DFT results

* Co4PdNi3 [C2/m, #12]: EAM (force field) lowest zone-center optical phonon frequency (negative if imaginary) 78.42 1/cm
* ZrTeS4, Sb substituting for S (next to 2 Te and 1 Zr) in a sheet, 1 in 48: r²SCAN+D3(BJ)-ATM (remark: doubtful: the cells may differ in a second way, such as a distortion that only some of them made, so their differences needn't come from the stated change) ionization energy 6.2 eV
* ThCrS3(001) [Pnma, #62], thickness t = 5.8 Å: hybrid DFT (HSE06) (remark: not the ground state) ionization energy 5.5 eV
* Sc2Bi3SbTe9 [P1, #1]: r²SCAN+D3(BJ) lattice parameter a 4.267 Å, lattice constant b 10.68 Å, c lattice constant 11.35 Å
* Sc3Ga(10-10) [P63/mmc, #194], thickness t = 10.7 Å: MS0 density of states within about 0.2 eV of the Fermi energy 1.415 states/eV per atom
* ScPd [Pm-3m, #221], Ag substituting for Pd (Ag_Pd), doped with 6.25% silver: DFT (PBEsol) density of states within about 0.4 eV of the Fermi energy 0.721 states/eV per atom
* Fe2HfF8(110) [I-42m, #121], thickness t = 3.5 Å: hybrid DFT (HSE06) (remark: doubtful: the run may have ended in a false, metastable or unconverged electronic or spin state) ionization energy 7.6 eV
* TaSn3S4Se4 [Pm], Te substituting for Se (site 1 of 3), 1 in 8: mBEEF (remark: doubtful: it includes the strain energy of another functional's geometry) substitutional energy 0.4 eV